Simulation summary

Compound, Space group, System, Theory, Remark, Result
GaAl3Sb4, P3m1, "neutral Sb vacancy (site 1 of 4), 32-atom cell", HSE06 hybrid DFT, -, computed largest gap near E_F 0.217 eV; computed gap between the highest occupied and lowest unoccupied levels 0.000 eV
UO2Br, "Cmcm, No. 63", "atomically thin sheet, 1 layer", TASK, -, CBM depth below vacuum 6.0 eV
Pd2Au3Cu, C2/m, "Cd substituting for Pd (site 1 of 3), 1 in 12", vdW-DF-cx, doubtful: it includes the strain energy of another functional's geometry, substitution energy E_sub -0.7 eV
Rb2KCoH6, "Fm-3m, No. 225", "Sr substitutional on Rb (Sr_Rb), 1 in 8", r2SCAN meta-GGA, -, substitution energy E_sub 0.1 eV
Ti4NbNi3Ge4, "Pm, No. 6", "neutral vacant Ni site (Vac_Ni) (3-fold site), 24-atom cell, from the pure elements", r2SCAN meta-GGA, -, E_form 1.8 eV
L12 Pt3Ag, Pm-3m, -, HSEsol, -, DOS within ~0.4 eV of E_F 0.676 states/eV per atom
CaHgI2, R-3m, -, DFT-LDA, -, CBM effective mass 0.94 m_e
HfPtSe2Te2, -, "neutral vacant Hf site (Vac_Hf) in a sheet, 36-atom cell, from the pure elements", DFT (PBEsol), -, E_form 4.6 eV
BaIrPdIn2, "P4/nmm, No. 129", "(100) slab, 4.7 Å film", DFT (PBEsol), -, computed VBM–CBM gap 0.0 eV
Y2MnSe4, "Fd-3m, No. 227", -, GW (G0W0 from r2SCAN), -, computed largest gap near E_F 1.821 eV; computed gap between the highest occupied and lowest unoccupied levels 1.821 eV
Co4Al2Si3Ge, Cm, -, DFT (PBEsol), -, DOS within ~0.4 eV of E_F 0.348 states/eV per atom; formation energy referenced to the P-3m1 phases of Co2AlSi2 and Co2AlGe2 7.776 meV atom⁻¹
KRuO3, "R-3m, No. 166", "(10-11) slab, 4.5 Å film", DFT (PBEsol), -, E_surf 0.5 J/m^2
HfTaGe, "I4/mmm, No. 139", "Zn substitutional on Ge (Zn_Ge), 1 in 10", MACE-MPA-0 (machine-learned potential), -, substitution energy E_sub 1.4 eV
ordered AlAs0.4Sb0.6, "R3m, No. 160", "neutral vacant Al site (Vac_Al) (site 5 of 5), 40-atom cell", r2SCAN+D3(BJ)-ATM, -, highest spin magnetic moment among all atomic sites 0.370 μB
CsZnInP2, "C2/m, No. 12", -, r2SCAN+D4+SOC, doubtful: it includes the strain energy of another functional's geometry, enthalpy of formation -0.4 eV atom⁻¹
AlB2-type TiB2, P6/mmm, "Ca substituting for Ti, 1 in 8", r2SCAN meta-GGA, -, DOS within ~0.4 eV of E_F 0.170 states/eV per atom
SrCuTaS4, "P21/m, No. 11", "Pd substitutional on Cu (Pd_Cu), 1 in 4", BLYP, -, net spin magnetisation per cell 1 μB; highest spin magnetic moment among all atomic sites 0.421 μB
Ba4Ag2O, "P21/m, No. 11", "(100) slab, 14.6 Å film", r2SCAN+rVV10, -, DOS within ~0.2 eV of E_F 0.698 states/eV per atom
Ta10Nb, "C2/m, No. 12", "(001) slab, 14.2 Å film", SG4, -, work function 3.7 eV
TaMoTe4, Pmn21, "sheet, 1 layer", rVV10, -, DOS within ~0.2 eV of E_F 0.350 states/eV per atom
Pd6CuAl2, "Fmmm, No. 69", "(001) slab, 6.1 Å film", r2SCAN+D3(BJ), -, work function 4.8 eV
RbK2H2F, "I4/mmm, No. 139", "neutral vacant F site (Vac_F), 30-atom cell", DFT-LDA, -, net spin magnetisation per cell 1 μB; highest spin magnetic moment among all atomic sites 0.127 μB
Ca4Zn3In, "I4/mmm, No. 139", "(100) slab, 13.0 Å film", N12, doubtful: it includes the strain energy of another functional's geometry, E_surf 0.8 J/m^2
ZrWMoS6, -, "neutral antisite Mo on the S sublattice (Mo_S) (next to 2 Mo and 1 W) in a sheet, 27-atom cell, from the pure elements", r2SCAN+SOC, -, E_form 3.6 eV